Compound  Space group  System  Method  Theoretical bandgap [eV]
rhombohedral CN4Nb5  R-3m  pressurized to 6 GPa  DFT (r2SCAN)  0.00
CaAu5Si2  Immm  +1% uniaxial strain along [010], other dimensions held  HSE12s+SOC  0.00
hexagonal C2SiW  P63mc  -  DFT (r2SCAN)  0.00
orthorhombic Co2NiPtTi2W2  Cmmm  (001) in-plane biaxial strain of +1%, no out-of-plane cell relaxation  DFT (PBEsol)  0.00